HSE06 gives SnGeO3 in Cmcm, No. 63 an energy of formation of -1.36 eV/atom.
evGW0@r2SCAN predicts that AsNi2GaO6 in R3 (on the lattice of SbNi2GaO6) has a calculated smallest direct gap of 2.369 eV.
r2SCAN predicts that La2Ir3GaSi4 in P-4m2 (at 1.5 GPa) has a volume of 17.8 Å³/atom.
HSE06+BSE predicts that C9H11NO3 in P1, No. 1 has a binding energy of the lowest direct exciton of 1.774 eV, an energy of the lowest bright exciton of 3.169 eV and a refractive index at 589 nm with excitons of 1.800.
r2SCAN gives Pt6CuSb in P4/mmm (P4/mmm order with 67% unlike pairs) a calculated band gap of 0.00 eV.
PBEsol gives LiAg2BiCl6 in R3 a volume of 23.6 Å³/atom.
PET-OMat-S (machine-learned potential) gives NaC2N3 in Pnma an energy of formation of -0.14 eV/atom.
rev-vdW-DF2 predicts that Pb2SBr2 in R-3m has a lowest optical phonon at the zone centre (negative if imaginary) of 39.96 cm⁻¹.
PBEsol predicts that SnHgCu2S2Se2 in Fmm2, No. 42 has a volume of 22.4 Å³/atom.
HSE06 predicts that In5Ga2P5As2 in Imm2 has a calculated band gap of 1.16 eV.
r2SCAN+rVV10 predicts that C4H16Cl4FeN2 in P2_1/c, No. 14 (at p = 1.5 GPa) has a net moment of 0.15 μB/atom.
MACE-MPA-0 (machine-learned potential) predicts that InPt5Co4 in P4/mmm, No. 123 has an energy of formation of -0.08 eV/atom.
r2SCAN predicts that Al2NiIr2CrTi2 in P-4m2, No. 115 (remark: doubtful) has a longitudinal speed of sound in a polycrystal of 5.602 km/s, a transverse speed of sound in a polycrystal of 2.901 km/s and an elastic Debye temperature of 403.7 K.
WC gives AlRhIrMg in F-43m, No. 216 (under biaxial strain of +3% in the (001) plane) a calculated band gap of 0.00 eV.
mBJ predicts that CaSe2 in Pna2_1, No. 33 has a hole mass (harmonic mean over directions) of 0.569 m_e.
HISS gives Sn2Ni3Co in P-3m1, No. 164 (-3.6% biaxial (0001) strain at constant perpendicular cell length) a density of states within about 0.2 eV of the Fermi level of 0.402 states/eV per atom.